{"formula": "Cs2BaP2O7", "sg": "P21/c, no. 14", "xc": "r²SCAN", "VB1–VB2 splitting [eV]": 0.00}